First-principles data

ZnS (zinc sulphide) in P3m1
functional: HSE03
calculated widest gap in the density of states around E_F: 3.186 eV
calculated HOMO-LUMO energy gap ΔE_HL: 3.186 eV
experiment: ZnS (sphalerite, F-43m): band gap 3.6 eV (at Γ)